DFT results

Compound	Symmetry	System	Theory	Remark	Result
low quartz (SiO2)	-	O_i-O_i associate, charge +1, spin 1/2, about C2 symmetry, nucleus: Si with 4 O at 1.60 to 1.64 Å, 2.75 Å from the atom with the most spin, mean of 2 alike	DFT-HSE06	the isotropic part lacks core polarization	weakest principal silicon-29 hyperfine coupling 0.04 MHz; intermediate-magnitude principal value of the ²⁹Si hyperfine tensor 0.08 MHz; largest-magnitude principal value of the ²⁹Si hyperfine tensor -1.53 MHz
NiSi2	Fm-3m, No. 225	off-center O on the Si site	r²SCAN + defect scattering theory	not checked against measurements; the real crystal may never be dilute in its defects	specific residual resistivity (dilute limit) 28.6 μΩ cm per at.%
zinc-blende BN	-	C_B, q = -1, C relaxed off-site, no electron–phonon scattering	PBEsol (partly with r²SCAN force constants) + T-matrix and Boltzmann transport	the same calculation in r2SCAN missed its lab check on dopants that give free carriers; the defect's scattering is probably a little low	phonon thermal conductivity at 300 K and a defect density of 1 × 10¹⁷ cm⁻³ 867 W m⁻¹ K⁻¹; lattice thermal conductivity at 300 K for a defect concentration of 1 × 10¹⁸ cm⁻³ 857 W m⁻¹ K⁻¹; k_L (300 K, defect conc. 1e19 cm⁻³) 769 W m⁻¹ K⁻¹; lattice thermal conductivity at 300 K for a defect concentration of 1 × 10²⁰ cm⁻³ 464 W m⁻¹ K⁻¹; phonon thermal conductivity at 300 K and a defect density of 1 × 10²¹ cm⁻³ 199 W m⁻¹ K⁻¹
interstitial F in amorphous In-Zn-O with an In/Zn atomic ratio of 2/1	-	charge state -1, F⁻ ion bound to one Zn at 2.01 Å and one In at 2.24 Å	DFT-r2SCAN	a learned potential made the glass	ω_max of the defect (harmonic, host fixed) 351 cm^-1; q_Bader of that F -0.81 e